With hybrid DFT (HSE06), we obtain for Cu₂HgGeTe₄ (space group Aem2) a density of electronic states g(E) within roughly 0.4 eV on either side of the Fermi level of 0.159 states/eV per atom.
Calculations on AuInGeSe2S2 (space group C2) (-1.6% uniaxial strain along [100]) with mTASK yield a computed band gap of 1.86 eV.
Calculations on PuPb (space group Cmmm) with DFT (r2SCAN) yield a ΔE_f of -0.53 eV/atom.
Calculations on Ca2RuPdZn (space group Imm2) with PET-OMat-S (machine-learned potential) yield a min. optical phonon freq. at Γ (imag. as negative) of 89.82 cm⁻¹.
Calculations on SnNi₂AuIn₂ (space group Cmmm) with DFT (r2SCAN) yield a ρ_calc of 9.773 g/cm^3, a mean distance to the closest neighbouring atom of 2.648 Å, a length of lattice vector a of 5.733 Å, a lattice constant b of 8.832 Å, a lattice parameter c of 4.448 Å and a mean Sn-site bond distance (CN = 10) of 3.004 Å.
Calculations on SrPbSn₂O₆ (space group P4/nbm) with GW (G₀W₀@HSE06) yield a computed band gap of 3.82 eV.
With DFT (r2SCAN), we obtain for Ti2Mg5 (space group R-3m) (on the lattice of Ti2Al5) a density of electronic states g(E) within roughly 0.2 eV on either side of the Fermi level of 0.489 states/eV per atom.
With PBEsol+DMFT, we obtain for Nb₂MnFeIr₂Al₂ (space group P4̄m2) (+1.5% (001) biaxial strain) a maximum PM-phase persistent d-shell moment of 1.079 Bohr magnetons, a maximum short-time (τ = 0) d-shell moment of 1.918 Bohr magnetons and a quasi-particle mass in units of the bare band mass of 2.544.
With MACE-MPA-0 (machine-learned potential), we obtain for Z-phase NbCrN (ε_[110] = +0.5%, uniaxial) an E(ε) − E(0) of 0.365 meV per atom and a σ_uniaxial (tensile > 0) of 2.052 GPa.
With hybrid DFT (HSE06), we obtain for SrMgHg₂In₂ (space group P3̄m1) a computed band gap of 0.00 eV.
Calculations on full-Heusler VCo₂Sn with DFT (PBEsol) yield a θ_D from the mean sound velocity of 398.2 K.
With TPSS, we obtain for Ga₂NSb (space group P3m1) (under an applied pressure of 10 GPa) a cell volume per atom of 16.6 Å³ per atom.
Calculations on AlCo₃ (space group Pm3̄m) (+3% (001) biaxial strain) with PBEsol+DMFT yield a maximum PM-phase persistent d-shell moment of 0.760 Bohr magnetons, a maximum short-time (τ = 0) d-shell moment of 1.564 Bohr magnetons and a quasi-particle mass in units of the bare band mass of 2.059.
Calculations on YCoAlGa (space group Cmc21) with DFT (PBEsol) yield a min. optical phonon freq. at Γ (imag. as negative) of 110.5 cm⁻¹.
With vdW-DF3-opt1, we obtain for 4Hb-TaS₂ (space group P6₃/mmc) (biaxially strained by +1.5% in the (0001) plane, cell otherwise fixed) a density of electronic states g(E) within roughly 0.4 eV on either side of the Fermi level of 0.545 states/eV per atom, an E(ε) − E(0) of 6.203 meV per atom and a ⟨σ_∥⟩ (tension positive) of 3.555 GPa.
With DFT (PBEsol), we obtain for Ir2Pd2SbAs (space group P4mm) a cell volume per atom of 16.6 Å³ per atom.